Q: What does LDA give for ScMo2Al2In2 (space group Imm2)?
A: The density of states N(E) averaged over approximately EF ± 0.4 eV is 0.521 states/eV per atom and the ΔE_mix vs. I4/mmm ScMo2Al4 and I4/mmm ScMo2In4 is 36.27 meV/atom.

Q: What does GFN1-xTB (tight binding) give for TiMo3S7Se (space group Pm)?
A: The density of states N(E) averaged over approximately EF ± 0.4 eV is 0.457 states/eV per atom.

Q: What does HSE06 give for the neutral point defect Nb_Pt (site 4 of 4) in Zr2NbPt9 (space group P4/mmm) (24-site supercell) (remark: doubtful: the average over energy may be far from the value at the Fermi level itself, and can even change the other way)?
A: The density of states N(E) averaged over approximately EF ± 0.4 eV is 0.290 states/eV per atom.

Q: What does HSE06 give for the point defect Pb_Sb (4-fold site) in BaPd2Sb2 (space group P4/nmm) (1 of 12 replaced)?
A: The density of states N(E) averaged over approximately EF ± 0.4 eV is 0.429 states/eV per atom.

Q: What does r²SCAN+D3(BJ) give for Hf2TiTe6 (space group P-31m)?
A: The density of states N(E) averaged over approximately EF ± 0.4 eV is 0.377 states/eV per atom and the ΔE_mix vs. P-3m1 TiTe2 and P-3m1 HfTe2 is 10.34 meV/atom.

Task: estimate the HSE06 result for the point defect Bi_Ti (site 2 of 5) in Ti5V3Al2N6 (space group P3m1) (Bi doping level: 20%).
Answer: density of states N(E) averaged over approximately EF ± 0.4 eV 0.257 states/eV per atom

Q: What does r²SCAN+SOC give for a neutral Zn-on-Zr antisite (site 2 of 2) in ScZr4Zn5 (space group P4/mmm) (40-atom cell)?
A: The density of states N(E) averaged over approximately EF ± 0.4 eV is 0.649 states/eV per atom.

Q: What does r²SCAN-L give for Bi substituting for Ti in B11 TiAu (space group P4/nmm) (1 in 16)?
A: The density of states N(E) averaged over approximately EF ± 0.4 eV is 0.597 states/eV per atom.

Task: estimate the r2SCAN result for fluorite-type PtSn2 (space group Fm-3m).
Answer: density of states N(E) averaged over approximately EF ± 0.4 eV 0.328 states/eV per atom

Q: What does MS-B86bl give for a neutral Co-on-Ni antisite (site 1 of 4) in Co3Ni4Al7 (space group Pm) (28-atom cell) (remark: doubtful: the cells may be in different spin or electronic states, so their differences needn't come from the stated change)?
A: The density of states N(E) averaged over approximately EF ± 0.4 eV is 0.378 states/eV per atom.

Task: estimate the r²SCAN+SOC result for the point defect Sb_P (5-fold site) in La2Ir4CuP3 (space group P-4m2) (1 of 9 replaced).
Answer: density of states N(E) averaged over approximately EF ± 0.4 eV 0.422 states/eV per atom

Task: estimate the PBEsol result for K substituting for La in La2CuO4 (space group Cmce) (1 in 8).
Answer: density of states N(E) averaged over approximately EF ± 0.4 eV 0.263 states/eV per atom

Q: What does r2SCAN give for BaCa3Al8 (space group Cm)?
A: The density of states N(E) averaged over approximately EF ± 0.4 eV is 0.475 states/eV per atom.

Q: What does SG4 give for Hf2Se3Te (space group P3m1)?
A: The density of states N(E) averaged over approximately EF ± 0.4 eV is 0.182 states/eV per atom.

Task: estimate the r2SCAN result for the neutral point defect V_P (next to 2 La and 4 Y) in LaYP2 (space group P4/mmm) (32-site supercell).
Answer: density of states N(E) averaged over approximately EF ± 0.4 eV 0.241 states/eV per atom

Q: What does HSEsol give for MoAl5 (space group C2/c)?
A: The density of states N(E) averaged over approximately EF ± 0.4 eV is 0.222 states/eV per atom.